First-principles data

r2SCAN meta-GGA predicts that Fe<sub>2</sub>Ni<sub>8</sub>Ge [C2/m, monoclinic] has a μ_Fe of 3.08 μ_B.
r2SCAN+U predicts that TiNbF<sub>6</sub> [I4/mmm, tetragonal] has a μ_Ti of 0.81 μ_B and a μ_Nb of 0.94 μ_B.
r2SCAN meta-GGA predicts that Sr8In2Sn [C2/m] has a μ_In of -0.05 μ_B and a μ_Sn of -0.09 μ_B.
r2SCAN+rVV10 gives NaMnUSe<sub>4</sub> [Imma, orthorhombic] a μ_Mn of 4.17 μ_B and a μ_U of 1.74 μ_B.